First-principles data

* HF adsorbed on fluorinated MgO(111), with 13.1 bridging F per nm², molecular adsorption, coverage 1.09 nm⁻²: r2SCAN+rVV10 total Bader charge summed over the adsorbate atoms, net of nuclear charge -0.01 e, change in vacuum level on adsorption 0.64 eV
* SiH4 adsorbed on bare RuO2(110), coverage 0.85 per nm², intact: r2SCAN+rVV10 (remark: the slab's magnetism is unchecked; the slab's magnetism is probably much exaggerated; at best metastable, as a reacted form is lower in r2SCAN+rVV10) total Bader charge summed over the adsorbate atoms, net of nuclear charge 0.53 e, change in work function on adsorption (ΔΦ) -0.05 eV, absolute net spin population of the adsorbate from Hirshfeld analysis 0.02 μ_B
* CH₃CHCHC on Ni/Si-terminated NiSi(111): rev-vdW-DF2 q_Bader(ads) -1.67 e, ΔΦ upon adsorption (1 adsorbate per 1.16 nm²) -0.46 eV, harmonic ν_max of the adsorbate 3011 cm⁻¹
* SiCl₄ on alpha-cristobalite SiO₂(101) bearing 4.9 surface NH₂ groups per nm², molecular adsorption, coverage 0.61 nm⁻²: r2SCAN+rVV10 (remark: the surface is metastable, as it has a lower form) total Bader charge summed over the adsorbate atoms, net of nuclear charge -0.07 e, change in vacuum level on adsorption 1.38 eV
* HCl adsorbed on Si(111), with one CH3 on each top Si atom, coverage 0.87 per nm², intact: r2SCAN+rVV10 total Bader charge summed over the adsorbate atoms, net of nuclear charge -0.02 e, change in vacuum level on adsorption 0.35 eV
* CH₂CC adsorbed on C49 TiSi₂(021) with Si termination (a < c < b setting): rev-vdW-DF2 q_Bader(ads) -1.62 e, ΔΦ upon adsorption (1 adsorbate per 1.36 nm²) -0.33 eV, harmonic ν_max of the adsorbate 2980 cm⁻¹
* EtOH adsorbed on bare bixbyite Y2O3(111), molecular adsorption, coverage 0.52 nm⁻²: r2SCAN+rVV10 (remark: at best metastable, as a reacted form is lower in r2SCAN+rVV10) total Bader charge summed over the adsorbate atoms, net of nuclear charge -0.07 e, change in vacuum level on adsorption -0.16 eV
* SiH adsorbed on Mo(110): rev-vdW-DF2 q_Bader(ads) -0.33 e, ΔΦ upon adsorption (1 adsorbate per 1.12 nm²) 0.04 eV, harmonic ν_max of the adsorbate 2080 cm⁻¹
* atomic O adsorbed on Si0.5Ge0.5(100)-(2×1), with one Cl on each dimer atom, coverage 0.82 per nm²: r2SCAN+rVV10 (remark: one random arrangement of the alloy; a bond of the surface opens) total Bader charge summed over the adsorbate atoms, net of nuclear charge -1.69 e, change in vacuum level on adsorption 0.00 eV, absolute net spin population of the adsorbate from Hirshfeld analysis 0.00 μ_B
* WCl₅ on monoclinic HfO₂(001) after fluorination to 7.6 bridging F per square nanometre, molecular adsorption, coverage 0.95 nm⁻²: r2SCAN+rVV10 (remark: one of several forms of this termination; the surface is metastable, as it has a lower form) total Bader charge summed over the adsorbate atoms, net of nuclear charge -0.12 e, change in vacuum level on adsorption 0.29 eV, absolute net spin population of the adsorbate from Hirshfeld analysis 0.98 μ_B
* SiH(NMe2)3 adsorbed on bare Pt(111), molecular adsorption, coverage 0.94 nm⁻²: r2SCAN+rVV10 (remark: at best metastable, as a reacted form is lower in r2SCAN+rVV10) total Bader charge summed over the adsorbate atoms, net of nuclear charge 0.46 e, change in work function on adsorption (ΔΦ) -1.84 eV
* Zn(C₂H₅)/Ru(0001): rev-vdW-DF2 q_Bader(ads) 0.20 e, ΔΦ upon adsorption (1 adsorbate per 1.02 nm²) -0.20 eV, harmonic ν_max of the adsorbate 3001 cm⁻¹
* atomic O adsorbed on fluorinated α-Al2O3(0001), with 5.1 terminal F and 5.1 bridging F per nm², coverage 0.73 per nm²: r2SCAN+rVV10 (remark: a bond of the surface opens) total Bader charge summed over the adsorbate atoms, net of nuclear charge -0.71 e, change in vacuum level on adsorption 0.04 eV, absolute net spin population of the adsorbate from Hirshfeld analysis 0.00 μ_B
* SiMe3(NHSiMe3) adsorbed on TiN(111), with a full layer of O in the places of the next N, and H on one O in three, molecular adsorption, coverage 0.62 nm⁻²: r2SCAN+rVV10 (remark: an idealized termination) total Bader charge summed over the adsorbate atoms, net of nuclear charge 0.06 e, change in work function on adsorption (ΔΦ) -0.07 eV
* Al(CH₃) on Al/Sc-terminated Al₃Sc(111): rev-vdW-DF2 q_Bader(ads) 0.42 e, ΔΦ upon adsorption (1 adsorbate per 1.16 nm²) -0.12 eV, harmonic ν_max of the adsorbate 3024 cm⁻¹
* SiH₂F on Si-terminated Mo₅Si₃(110): rev-vdW-DF2 q_Bader(ads) -0.25 e, ΔΦ upon adsorption (1 adsorbate per 1.01 nm²) 0.18 eV, harmonic ν_max of the adsorbate 2115 cm⁻¹
* Co(CH2CHCH2)(CO) adsorbed on Co/Si-terminated CoSi(100): rev-vdW-DF2 q_Bader(ads) -1.07 e, ΔΦ upon adsorption (1 adsorbate per 1.17 nm²) -0.05 eV, harmonic ν_max of the adsorbate 3095 cm⁻¹
* CH2CHCH adsorbed on Hf/N-terminated HfN(100): rev-vdW-DF2 q_Bader(ads) -1.23 e, ΔΦ upon adsorption (1 adsorbate per 1.03 nm²) 0.44 eV, harmonic ν_max of the adsorbate 2965 cm⁻¹
* H₂S/Ge(111):Cl, with each top-layer Ge bonded to a single Cl, molecular adsorption, coverage 0.80 nm⁻²: r2SCAN+rVV10 total Bader charge summed over the adsorbate atoms, net of nuclear charge 0.01 e, change in vacuum level on adsorption 0.27 eV
* SiCl₂OH adsorbed on the Si-terminated (101̄1) surface of hexagonal MoSi₂: rev-vdW-DF2 q_Bader(ads) -0.58 e, ΔΦ upon adsorption (1 adsorbate per 1.07 nm²) -0.01 eV, harmonic ν_max of the adsorbate 3533 cm⁻¹
* AlMe2Cl adsorbed on fluorinated hexagonal La2O3(0001), with 15.0 F per nm², molecular adsorption, coverage 0.83 nm⁻²: r2SCAN+rVV10 (remark: one of several forms of this termination; the surface is metastable, as it has a lower form) total Bader charge summed over the adsorbate atoms, net of nuclear charge 0.10 e, change in vacuum level on adsorption 0.27 eV
* IrF/Ir(111): rev-vdW-DF2 q_Bader(ads) -0.13 e, ΔΦ upon adsorption (1 adsorbate per 1.03 nm²) 0.28 eV, harmonic ν_max of the adsorbate 618 cm⁻¹
* (3-aminopropyl)triethoxysilane adsorbed on bare β-Mo2N(001), molecular adsorption, coverage 0.69 nm⁻²: r2SCAN+rVV10 (remark: the surface is metastable, as it has a lower form) total Bader charge summed over the adsorbate atoms, net of nuclear charge -0.12 e, change in work function on adsorption (ΔΦ) -1.44 eV
* atomic H adsorbed on Si-terminated IrSi(011) (axes b < a < c): rev-vdW-DF2 q_Bader(ads) -0.07 e, ΔΦ upon adsorption (1 adsorbate per 1.57 nm²) -0.05 eV, harmonic ν_max of the adsorbate 2080 cm⁻¹
* Co(EtCp)2 adsorbed on bare Cu(111), coverage 0.67 per nm², intact: r2SCAN+rVV10 total Bader charge summed over the adsorbate atoms, net of nuclear charge 0.52 e, change in work function on adsorption (ΔΦ) -2.03 eV, absolute net spin population of the adsorbate from Hirshfeld analysis 0.00 μ_B
* SiClOCH3 adsorbed on Si-terminated TaSi2(10-12): rev-vdW-DF2 q_Bader(ads) -0.69 e, ΔΦ upon adsorption (1 adsorbate per 1.53 nm²) -0.25 eV, harmonic ν_max of the adsorbate 3060 cm⁻¹
* SiHCl adsorbed on Si-terminated NiSi2(111): rev-vdW-DF2 q_Bader(ads) -0.01 e, ΔΦ upon adsorption (1 adsorbate per 1.15 nm²) 0.30 eV, harmonic ν_max of the adsorbate 2109 cm⁻¹
* Pt(MeCp)Me3 adsorbed on bare CoSi2(111), ending in a Si-Co-Si trilayer, molecular adsorption, coverage 0.91 nm⁻²: r2SCAN+rVV10 total Bader charge summed over the adsorbate atoms, net of nuclear charge 0.10 e, change in work function on adsorption (ΔΦ) -1.44 eV
* Al(acac)Cl adsorbed on Al-terminated θ-CuAl2(001), acac: acetylacetonate: rev-vdW-DF2 (remark: the surface itself rearranges) q_Bader(ads) -2.07 e, ΔΦ upon adsorption (1 adsorbate per 1.46 nm²) 0.20 eV, harmonic ν_max of the adsorbate 3069 cm⁻¹
* H adatom on the Rh(111) surface with an initial NH areal density of 7.9 nm⁻², periodic surface cell of 1.01 square nanometres: rev-vdW-DF2 q_Bader(ads) -0.14 e, ΔΦ_ads 0.02 eV, harmonic ν_max of the adsorbate 1158 cm⁻¹
* H2O adsorbed on θ-TaN(0001), with a full layer of NH in the places of the next N, coverage 1.12 per nm², intact: r2SCAN+rVV10 (remark: an idealized termination) total Bader charge summed over the adsorbate atoms, net of nuclear charge -0.02 e, change in work function on adsorption (ΔΦ) 0.39 eV
* ZnMe2 adsorbed on hydroxylated β-Ga2O3(010), with 5.8 terminal OH and 5.8 bridging OH per nm², molecular adsorption, coverage 0.73 nm⁻²: r2SCAN+rVV10 (remark: at best metastable, as a reacted form is lower in r2SCAN+rVV10) total Bader charge summed over the adsorbate atoms, net of nuclear charge -0.02 e, change in vacuum level on adsorption 0.54 eV